DFT results

trigonal GeSi3C3Sn (No. 156) was studied in r2SCAN meta-GGA, where its density of states within about 0.4 eV of the Fermi level equals 0.140 states/eV per atom. Within DFT (PBE), a (001)-oriented surface of monoclinic lanthanum tantalate (No. 14) (3.8 Å thick layer) (remark: doubtful: it includes the strain energy of another functional's geometry) is found to have a surface energy of 0.70 J/m2. Within PBE+D3(BJ), chlorine substituting for sulfur (ClS) (next to 3 Ta) in hexagonal TaMoS4 (No. 187) (doped with 25% chlorine and biaxially strained by -1% in the (0001) plane) (remark: doubtful: the average over energy may be far from the value at the Fermi level itself, and can even change the other way) is found to have a density of states within about 0.4 eV of the Fermi level of 0.056 states/eV per atom. monoclinic ordered W0.4Mo0.6 (No. 12) was studied in DFT-LDA, where its density of states within about 0.2 eV of the Fermi level equals 0.588 states/eV per atom. A (010)-oriented surface of monoclinic SnGeSb2Te5 (No. 8) (6.1 Å thick layer) was studied in DFT (PBE) (remark: doubtful: it includes the strain energy of another functional's geometry), where its surface energy equals 0.10 J/m2. orthorhombic HfTiV2O8 (No. 71) was studied in WC, where its density of states within about 0.4 eV of the Fermi level equals 0.428 states/eV per atom, its spin polarisation near the Fermi level equals 97.45 % and its largest spin moment on one atom equals 0.951 μB. cubic ordered Ba0.25Sr0.75Cl2 (No. 221) was studied in DFT-LDA, where its bulk modulus equals 44 GPa. A (110)-oriented surface of cubic cesium fluorosilicate (No. 225) (12.5 Å thick layer) was studied in HSE06@PBE, where its electron affinity equals 1.06 eV. Within PBE+D3(BJ), a neutral tin vacancy (VSn) in trigonal Pb2SnI6 (No. 164) (36-atom simulation cell) is found to have a mean outward shift of the defect site's first shell of neighbours of -0.052 Å and a largest shift of a host atom of 0.164 Å. tetragonal HfSnSi2O8 (No. 119) was studied in DFT (PBEsol), where its hole mass (harmonic mean over directions) equals 2.212 m_e, its shear modulus (Hill average) equals 99.84 GPa, its Young's modulus (Hill average) equals 259.7 GPa, its highest zone-centre vibration of the computed cell equals 999.4 cm⁻¹, its energy of mixing from HfSiO4 and SnSiO4 in the I41/amd structure equals -5.817 meV/atom and its Poisson's ratio (Hill average) equals 0.300. A (001)-oriented surface of monoclinic ScLuO3 (No. 12) (17.6 Å thick layer) was studied in DFT (PBEsol), where its surface energy equals 1.02 J/m2. The (100) surface of MgFeF4 (Cmmm) (10.0 Å film) was studied in r2SCAN meta-GGA, where its ionization energy equals 4.53 eV. A (0001)-oriented surface of rhombohedral scandia (No. 167) (4.7 Å thick layer) was studied in DFT-LDA, where its electron affinity equals 1.76 eV. tetragonal TiVN2 (No. 123) was studied in DFT-LDA (remark: doubtful: it includes the strain energy of another functional's geometry), where its formation energy equals -1.77 eV/atom. A (111) film of Li2Te (about 11 Å thick, with Na for the outermost Li) was studied in HSE03, where its calculated smallest direct gap equals 1.999 eV. A (10-10)-oriented surface of 2H-silver (9.9 Å thick layer) was studied in r2SCAN meta-GGA (remark: doubtful: it includes the strain energy of another functional's geometry), where its surface energy equals 0.90 J/m2. Experimentally, Ag (Fm-3m) has a mean surface energy of 1.086 J/m².